Simulation summary

## N(ads) on the (Al,Ni)-terminated (110) face of NiAl, N coverage 5.7 atoms/nm² (4 per cell), most weakly bound adatom at its most stable site, the rest staying adsorbed
rev-vdW-DF2 results
Δz of N from the topmost clean-surface atoms (positive outward): 0.82 Å
r(N–nearest Ni): 1.82 Å
r(N–nearest Al): 1.83 Å
nearest-neighbor N–N distance between this atom and the rest of the layer: 3.12 Å
partial charge on N from Bader analysis: -1.68 e

## α-quartz SiO2(0001), geminal silanol density 9.7 nm⁻², band of the symmetric C-H stretch of CH3 bonded to Si (3 modes per cell) at the reacting site after the step O-H* + SiMe3(NMe2) → O-SiMe3* + HNMe2, 1.4 nm² supercell
PBEsol results
remark: not checked against measurements; the product may have lower forms
absolute IR intensity A per cell (E-field perpendicular to the surface): 2.5 km/mol

## B1-phase AlN with Ca occupying 4.17% and Sn occupying 4.17% of cation sites, no applied stress, one SQS realization with cell contents Al44Ca2Sn2N48
r2SCAN+rVV10 results
remark: not checked against measurements
lattice parameter a: 4.103 Å

## amorphous In-Ga-Zn-O (In:Ga:Zn = 1:1:2), Ga atom (with a share of the trapped electrons; neighbours O at 1.86, 1.89 and 1.94 Å; nearest metal Ga at 2.48 Å; 1.39 Å from the defect) at an O vacancy with one H 2.1 Å away (charge -1; as H on metal; the missing O was bonded to 2 Ga and 1 Zn; the metals nearest to the vacant site are Ga at 1.4 Å, Ga at 1.4 Å, Zn at 2.1 Å, In at 3.1 Å and Zn at 3.1 Å)
LAK ΔSCF on r2SCAN geometries results
remark: not checked against measurements; a learned potential made the glass; metals trap two of the electrons, and in HSE06 such forms are almost never as stable as charge +1; without the cell's charged background, about 0.2 eV higher per unit of positive charge
Ga 2p core-level shift (CLS) from the mean Ga binding energy in the pristine film: -0.65 eV